When the reaction AsH3(g) → AsH2* + H* (dissociative adsorption) at the two atoms of one dimer (bare Si and bare Si) on otherwise H-terminated Si(001)-(2×1) (2.36 nm² cell) is calculated with r2SCAN+rVV10, the As-Si distance at the transition state (a bond that the reaction forms) is 2.41 Å, the H-Si distance at the transition state (a bond that the reaction forms) is 2.25 Å, the As-H distance at the transition state (a bond that the reaction breaks) is 1.61 Å and the lower bound on the transition state's imaginary frequency is 791 cm-1.